Simulation summary

At the TASK on r²SCAN geometries level, the (101̄0) IDB* in InN (indium nitride) (P6₃mc, hexagonal) (ε_xx = ε_yy = +2% with x and y in the plane, one per 30 Å in a periodic cell) (remark: not checked against measurements; a shift away from the gap comes only from the repetition) shows a calculated narrowing of the energy gap E_g of -0.019 eV, a valence-band offset relative to the perfect crystal (positive when the edge is higher) of 0.005 eV and a conduction band offset relative to the perfect crystal (positive upward) of 0.023 eV. According to LAK on r²SCAN geometries, an In atom (bonded to 5 O; 2.80 Å from the defect) at interstitial H (charge +1; as a hydroxyl; nearest metals Ga at 2.6 Å, In at 2.8 Å, Ga at 2.9 Å, Zn at 3.0 Å and Zn at 3.4 Å) in reduced-density amorphous InGaZnO₄ (ρ = 4.75 g cm⁻³) (remark: such values missed their lab check, which had only other elements; a learned potential made the glass) has a ¹¹⁵In C_Q of 190 MHz. According to ωB97M-V/C-PCM//B3LYP-D4, Si–O bond cleavage in Si(OSiH₃)(OH)₂-OSiH₃ (a cluster model of SiO₂) by H₂PO₄⁻ in aqueous solution (3 additional explicit water molecules, 1 M etchant, associative mechanism) (remark: this method missed its lab check) has a largest free energy barrier at 25 °C measured from the reactants or any preceding minimum of 50.4 kJ mol⁻¹ and a log10 of the Eyring rate constant per bond (s⁻¹) at 25 °C and 1 M etchant of 4.0. According to DFT-r2SCAN, gallium at the strontium position (GaSr) in cubic strontium titanate has a Q_Bader(Ga), q = +1 of 1.92 e and a Q_Bader(Ga), q = -1 of 0.78 e. According to rev-vdW-DF2, the reaction CH3* + O* → CH2* + OH* on Ru(10-11) (remark: this method missed its lab check) has an E_act vs. separately adsorbed reactants of 1.37 eV. According to r²SCAN on HSE06 geometries, interstitial B in BN (F-43m) (charge 0, spin 1/2, about C2v symmetry, nucleus: B with 3 N at 1.54 to 1.57 Å and 1 B at 1.55 Å, 2.33 Å from the atom with the most spin, mean of 2 alike) (remark: in a test radical the isotropic part was over 25% off the all-electron value) has an isotropic hyperfine parameter a for ¹¹B of 102 MHz and an axial part b of the boron-11 hyperfine tensor (where A∥ = a + 2b) of 16.6 MHz. At the DD-RSH-CAM level, Cd on Zr's site in ZrO2 (Pca21) shows a trap level E_t − E_v (0/2-) of 1.88 eV and a trap depth E_c − E_t (0/2-) of 4.59 eV. According to r²SCAN ΔSCF, an O atom (of a hydroxyl; neighbours Ga at 2.00 Å (which has 4 O), In at 2.28 Å (5 O), Zn at 2.37 Å (5 O); H at 0.974 Å; 0.97 Å from the defect) at interstitial H (charge +1; as a hydroxyl; nearest metals Ga at 2.4 Å, Zn at 2.8 Å, In at 2.8 Å, In at 3.4 Å and In at 3.5 Å) in amorphous oxide with a metal composition of In:Ga:Zn = 2:3:1 (remark: a learned potential made the glass; without the cell's charged background, about 0.2 eV higher per unit of positive charge) has an O 1s chemical shift in binding energy, referenced to the average of all O sites in the defect-free film of 2.09 eV. At the HSE06-D3(BJ)//r²SCAN+rVV10 with a ωB97M-V cluster correction level, the etch step (*O)3Hf(OH) + HF(g) → (*O)3HfF + H2O(g) (HF replacing OH; Hf in place of the reacting Si atom) on α-cristobalite SiO₂(101) surface with 4.9 single silanols/nm² (cell area 1.63 nm²) (remark: not checked against measurements) shows an overall reaction energy (isolated reactants to isolated products) of -0.49 eV, a ΔE (separated reactants → adsorbed products) of -1.17 eV and a desorption energy E_des of the volatile product of 0.68 eV. At the RPBE+D4 level, Mg impurity at the coincidence-matched Cu(111)/bilayer-graphene heterointerface (one solute atom per 0.66 nm², matched at 12:13 surface cells, rotated by 16.1°, graphene strained by -1.5% and -1.5%) (remark: not checked against measurements; an idealized interface, with no sites tried inside the graphene) shows a lowest segregation energy, referenced to a substitutional site in bulk Cu (negative values favour segregation) of -1.09 eV. At the DFT-r2SCAN level, an interstitial boron atom (Bᵢ) in zinc-blende SiGe (ordered compound, not a random alloy, M_tot(q = 0) = 1 μB, M_tot(q = -1) = 0 μB, q = -1 in a local, not global, energy minimum) (remark: one charge is never the lowest (negative U)) shows a mass-weighted lattice relaxation ΔQ between the 0 and -1 charge states of 3.99 amu^½ Å and a peak atomic displacement for the 0/-1 charge-state pair of 0.43 Å. At the transition-state theory on optB88-vdW//r²SCAN+rVV10 level, the reaction [C4H10O3P]H* + HfCl4 → [C4H10O3P]HfCl3* + HCl at a full inhibitor layer of butylphosphonic acid (bound by BuPO3H2 + OH* → PC4H10O3* + H2O; 3.4 per nm²), less one molecule per cell, on amorphous TiO2 with 4.1 OH per nm² (1.46 nm² cell, gas at 10 Pa) (remark: not checked against measurements; an unconfirmed saddle; one patch of a glass that a learned potential made; the reference layer relaxed to a lower form; with estimated vibrations) shows an Arrhenius activation energy of the reaction from the adsorbed state at 250 °C of 0.67 eV, a log10 of the forward rate constant from the adsorbed state (s⁻¹) at 250 °C of 6.7, a log10(k_rev/s⁻¹) at 250 °C of 11.5 and a log10 of the reaction probability per impingement at T = 250 °C of 0.0.